Computed values

We ran PBEsol on the (11-20) AgInSSe surface [R3m, #160] (film 3.8 angstroms in thickness) and found that its nearest-neighbor distance averaged over all atoms is 2.368 Å, its film thickness measured between the outermost atomic centers is 3.470 Å and its shortest nearest-neighbor distance is 2.302 Å.
We ran PBEsol on the (010) surface plane of barium diazenide (BaN2) [C2/c, #15] (film 6.5 angstroms in thickness) and found that its density of states within about 0.2 eV of the Fermi energy is 0.528 states/eV per atom.
When the point defect Ti_{Ta}^0 (site 2 of 2) in C4Ta3Ti [Cmmm, #65] (periodic cell with 32 atoms) is calculated with PBEsol, the density of states within about 0.4 eV of the Fermi energy is 0.309 states/eV per atom.
We ran r2SCAN on ClI3K4Na4O2 [Amm2, #38] and found that its average Cl nearest-neighbor distance is 3.008 Å.
When the (0001) Ag2Li surface [P-3m1, #164] (film 20.6 angstroms in thickness) is calculated with PBEsol, the density of states within about 0.2 eV of the Fermi energy is 0.270 states/eV per atom.
When the (110) surface of PtSn4 [Ccce] (11.2 Å film) is calculated with r2SCAN, the density of states within about 0.2 eV of the Fermi energy is 0.378 states/eV per atom.
We ran PBEsol on the (0001) GaInO3 surface [R-3, #148] (film 18.8 angstroms in thickness) and found that its surface energy is 1.19 J/m2.
When the (010) surface of MnP-type PdSi [Pnma] (8.6 Å film) is calculated with SevenNet-l3i5 (machine-learned potential), the surface energy is 1.18 J/m2.
When the (10-10) surface of W2MoN3 [P-62m] (8.6 Å film) is calculated with r2SCAN (remark: doubtful), the density of states within about 0.2 eV of the Fermi energy is 0.557 states/eV per atom.
We ran PET-OMat-S (machine-learned potential) on a 2D slab of NbSTe [R3m, #160] (1-layer-thick film) (remark: doubtful: it includes the strain energy of another functional's geometry) and found that its heat of formation is -0.73 eV/atom.
When a 2D slab of BiInTe3 [C2/m, #12] (2 ML) is calculated with PBEsol+D3(BJ) (remark: doubtful: the cells may differ in a second way, such as a distortion that only some of them made, so their differences needn't come from the stated change), the electron affinity is 5.13 eV.
We ran rVV10 on a sheet of MnSb2F12 [P-1] (2 layers) and found that its net spin moment is 0.33 μB/atom.
We ran PBEsol on the point defect Au_{Pt} (site 1 of 2) in MoPt2W [Pmm2, #25] (25% Au substitution) and found that its unit cell dimension a is 2.737 Å, its b lattice parameter is 4.492 Å, its unit-cell edge length c is 4.940 Å, its mean distance between the dopant and its 12 nearest neighbours is 2.787 Å and its change in average atomic volume is 1.512 %.
We ran PBE+D4 on Al2AsSb [Cm, #8] and found that its average volume per atom is 26.0 A^3/atom.
When a neutral Mg-on-Zn antisite in MgZnSn2O6 [R3] (40-atom cell, from the pure elements) is calculated with PBE, the E_f is -2.89 eV.
We ran LDA on the (11-20) δ-AuSn surface (film 6.5 angstroms in thickness) and found that its nearest-neighbor distance averaged over all atoms is 2.773 Å, its film thickness measured between the outermost atomic centers is 4.313 Å and its shortest nearest-neighbor distance is 2.737 Å.
When a neutral Sn-on-Zr antisite in Ba2ZrSnO6 [Fm-3m] (40-atom cell, from the pure elements) is calculated with MACE-MPA-0+D3(BJ) (machine-learned potential), the E_f is 5.45 eV.
When the point defect V_{O}^0 (site 1 of 2) in manganese(II) chromite (MnCr2O4) [F-43m, #216] (periodic cell with 28 atoms) is calculated with PBEsol, the average outward displacement of the defect's nearest neighbors is -0.074 Å and the greatest distance moved by any host atom is 0.188 Å.
We ran LDA on the (010) InS3Sc surface [Cm, #8] (film 7.6 angstroms in thickness) and found that its electron affinity is 5.21 eV.
When Br substituting for Se in Sn2SSe [R-3m] (1 in 7) is calculated with RPBE (remark: doubtful: it includes the strain energy of another functional's geometry), the substitutional energy is -0.04 eV.
We ran PET-OMat-S+D3(BJ) (machine-learned potential) on the point defect Sb_{Si} (site 1 of 2) in C2SiTi [P3m1, #156] (1-in-8 replacement) and found that its substitutional energy is 2.18 eV.
We ran PBE on Al2EuSi2 [P-3m1, #164] and found that its maximum atom-resolved spin moment is 6.498 μB.
When B4CrV [Immm, #71] is calculated with LDA (remark: doubtful: it includes the strain energy of another functional's geometry), the heat of formation is -0.60 eV/atom.
We ran r2SCAN+rVV10 on NbS2Te2W [P-6m2, #187] and found that its density of states within about 0.4 eV of the Fermi energy is 0.505 states/eV per atom.